Simulation summary

At the CCSD(T)//ωB97X-D3(BJ) level, gas-phase dissociative attachment (e + ZnCl(OH) → OH⁻ + ZnCl) (remark: not checked against measurements) shows a thermodynamic threshold (T = 0 K) of 2.51 eV.
At the CCSD(T)//ωB97X-D3(BJ) level, the reaction W(CO)3(g) + e⁻ → W(CO)2⁻(g) + CO(g) (remark: not checked against measurements) shows a thermodynamic threshold (T = 0 K) of 0.98 eV.
At the ωB97M-V//ωB97X-D3(BJ) level, the gas-phase dissociative ionization e⁻ + Mo(OEt) → Mo + OEt⁺ (rearranged) + 2 e⁻ (remark: not checked against measurements) shows a thermodynamic threshold (T = 0 K) of 9.27 eV.
According to PBE0-D3(BJ)//ωB97X-D3(BJ), the gas-phase dissociative ionization e⁻ + GeMe3(vinyl) → GeMe3⁺ + C2H3 + 2 e⁻ (remark: not checked against measurements) has a thermodynamic threshold (T = 0 K) of 9.93 eV.